| Crystal | Method | Shortest film–substrate distance [Å] | Interfacial dipole energy [eV] |
|---|---|---|---|
| Al4C3(0001) with a hexagonal La(0001) overlayer | r²SCAN+rVV10 | 2.83 | 0.52 |
| IrAs3(100) with a LaMg3(100) overlayer | r²SCAN+rVV10 | 2.63 | -1.90 |